First-principles data

trigonal CoTeS (P3m1), ultrathin sheet, 1 layer by r²SCAN+rVV10 (remark: doubtful) -> E<sub>vac</sub> − E<sub>F</sub> 4.58 eV
Nb2TiMoC4 (I-4m2), (100) surface, 11.0 Å film by PBEsol -> E<sub>vac</sub> − E<sub>F</sub> 3.86 eV
ZrTiSb2 (P21), (001) surface, 11.0 Å film by PBEsol -> E<sub>vac</sub> − E<sub>F</sub> 3.92 eV
tetragonal MnIr<sub>4</sub> (I4/m), (001) slab, 7.6 Å film by r2SCAN (remark: not the ground state) -> E<sub>vac</sub> − E<sub>F</sub> 5.18 eV
VSe<sub>5</sub>, point defect Mo<sub>V</sub> in a sheet, 1 in 6 by r²SCAN+D3(BJ) (remark: doubtful) -> E<sub>vac</sub> − E<sub>F</sub> 4.54 eV
tetragonal LaPdAuGe<sub>2</sub> (P4/nmm), (100) slab, 6.6 Å film by r2SCAN -> E<sub>vac</sub> − E<sub>F</sub> 4.09 eV
cubic ZrAu<sub>2</sub>Ga (Fm-3m), (110) slab, 7.0 Å film by HSE06 -> E<sub>vac</sub> − E<sub>F</sub> 4.37 eV
Sr<sub>6</sub>MgAg, (100)-oriented film, about 9 Å thick ({110} on the underlying tetragonal axes), with Cd for the outermost Mg by PBEsol -> E<sub>vac</sub> − E<sub>F</sub> 2.66 eV
AuGaTe3 (P-1), (110) surface, 13.3 Å film by r2SCAN -> E<sub>vac</sub> − E<sub>F</sub> 5.22 eV
orthorhombic NiSn<sub>2</sub> (Pnma), (010) slab, 6.0 Å film by TM -> E<sub>vac</sub> − E<sub>F</sub> 4.21 eV
tetragonal Sc<sub>4</sub>AgZn<sub>5</sub> (P4/mmm), (110) slab, 6.9 Å film by PBEsol -> E<sub>vac</sub> − E<sub>F</sub> 3.95 eV
orthorhombic manganese tetraboride (Pnnm), (010) slab, 8.0 Å film by PBEsol -> E<sub>vac</sub> − E<sub>F</sub> 5.90 eV
V3SiC (Cmcm), (110) surface, 5.8 Å film by PBEsol -> E<sub>vac</sub> − E<sub>F</sub> 3.75 eV
tetragonal Zr<sub>4</sub>NiZn<sub>3</sub> (P4/mmm), (110) slab, 4.6 Å film by HISS -> E<sub>vac</sub> − E<sub>F</sub> 3.85 eV
CoPtSe<sub>4</sub>, neutral point defect V<sub>Co</sub> in a sheet, 36-atom cell by r2SCAN -> E<sub>vac</sub> − E<sub>F</sub> 5.61 eV
V7Rh (I4/mmm), (100) surface, 8.4 Å film by PBEsol -> E<sub>vac</sub> − E<sub>F</sub> 4.73 eV
Pt<sub>3</sub>Au<sub>2</sub>, (0001)-oriented film, about 12 Å thick ({111} on the underlying cubic axes), with Pd for the outermost Pt by r2SCAN (remark: doubtful) -> E<sub>vac</sub> − E<sub>F</sub> 5.29 eV
monoclinic AuSnAs (C2), (100) slab, 16.7 Å film by PBEsol -> E<sub>vac</sub> − E<sub>F</sub> 4.88 eV
tetragonal Rh<sub>3</sub>BSn (I4/mcm), (100) slab, 8.6 Å film by PBEsol -> E<sub>vac</sub> − E<sub>F</sub> 4.45 eV
orthorhombic Mn<sub>6</sub>Co<sub>5</sub>Ni (Immm), (001) slab, 12.0 Å film by HSE06 -> E<sub>vac</sub> − E<sub>F</sub> 4.00 eV
monoclinic Zr<sub>2</sub>Ti<sub>3</sub>Ni<sub>2</sub> (C2/m), (010) slab, 9.7 Å film by PBEsol -> E<sub>vac</sub> − E<sub>F</sub> 3.83 eV
tetragonal Mo<sub>2</sub>IrNiGe<sub>2</sub> (P-4m2), (001) slab, 6.3 Å film by r²SCAN+rVV10 -> E<sub>vac</sub> − E<sub>F</sub> 4.25 eV
tetragonal Ni<sub>5</sub>Zn<sub>2</sub>As (I4/mmm), (100) slab, 5.4 Å film by r2SCAN -> E<sub>vac</sub> − E<sub>F</sub> 4.72 eV
tetragonal Mg<sub>3</sub>AuAg<sub>2</sub> (P4/mmm), (101) slab, 9.3 Å film by mBEEF -> E<sub>vac</sub> − E<sub>F</sub> 3.74 eV